DFT results

the gas-phase reaction Al(CH3CH(CH2)CH3)2(Me-amd) → Al(CH3CH(CH2)CH2)(Me-amd) + CH3CH(CH3)CH3, Me-amd: N,N'-dimethylacetamidinate; transition-state theory on PBE0-D3(BJ) with Lindemann falloff (remark: the same calculation in ωB97M-V missed its lab check on main-group rates); log10 k (s⁻¹) at 300 °C in 100 Pa N2: -8.3
SiH4 adsorbed on β-Si3N4(0001) with 6.0 Si-H and 6.0 NH per nm², coverage 0.67 per nm², intact; CCSD(T)-corrected RPA+rSE//r²SCAN+rVV10 (remark: not checked against measurements); binding energy to the surface (negative if bound): -0.20 eV
elementary step OCHNCHC(O)O* + * → CHNCHO* + CO2* on Cu(111); rev-vdW-DF2; stretched C–C distance of the dissociating bond in the transition state: 2.16 Å; TS imaginary mode frequency with a frozen slab (absolute value): 326 cm-1; net Bader charge of the adsorbate at the transition state: -1.05 e; zero-point energy correction to the forward activation energy: -0.07 eV
Pca2_1 Hf0.5Zr0.5O2 (100) slab in vacuum (6 cation layers), polar c axis, layer-by-layer Hf/Zr ordering, 2 adsorbed HCl per face per 26 Å² surface unit cell; r²SCAN+rVV10 (remark: not checked against measurements); surface formation energy (mean of both faces, relative to the crystal and free HCl at 0 K): -0.04 J m-2; energy above the monoclinic bulk (space group P21/c), with HCl referenced to the free molecule at 0 K: 28.5 meV per cation; energy of the uncleaved crystal above the bulk monoclinic phase (space group P21/c): 38.7 meV per cation; average adsorption energy E_ads per HCl molecule, referenced to the clean slab (negative if favourable): -1.522 eV
substitutional fluorine impurity (F_O) in amorphous In-Ga-Zn-O of composition In:Ga:Zn = 3:2:1, O site coordinated by one Ga (1.88 Å), one Zn (1.98 Å) and two In (2.36, 2.58 Å) in the pristine host; DD-PBE0 (remark: a learned potential made the glass; not checked against measurements; one site in one model); O vacancy filling energy relative to ½F2 (q = 0 empty, q = +1 filled, EF at the CBM, negative if exothermic): -4.56 eV; O vacancy filling energy relative to ½F2 (q = +2 empty, q = +1 filled, EF at the CBM, negative if exothermic): -5.26 eV
lead-doped HfO2, monoclinic P21/c polymorph, 6.25% cation-site substitution, 3.12% of O sites vacant as compensation, zero stress, one Hf30Pb2O62 special quasirandom structure (SQS); r²SCAN+rVV10; tr(ε^S)/3 (static, relative): 18.4; lowest principal static κ at fixed strain: 15.8; intermediate principal static κ at fixed strain: 18.9; largest principal static dielectric constant at fixed strain: 20.4
Nb/1T-PtSe2 monolayer with one upper-face Se monovacancy (one Nb atom, no substrate), as adsorbed, bottom-side approach; r²SCAN+rVV10; Bader effective charge of Nb, positive for electron loss: 1.15 e; atomic moment of niobium by Hirshfeld analysis: 1.91 μB; total magnetic moment: 5 μB; minimum Nb–Se separation: 2.42 Å; minimum Nb–Pt separation: 3.02 Å
antipolar orthorhombic (Pbca) ZrO2 with La on 3.12% of the cation sites, Al on 3.12% of the cation sites and compensating vacancies on 1.56% of the O sites, stress-free, one quasi-random Zr30LaAlO63 cell; r²SCAN+rVV10 (remark: not checked against measurements); total energy relative to the ferroelectric orthorhombic phase (Pca21): -16.9 meV per formula unit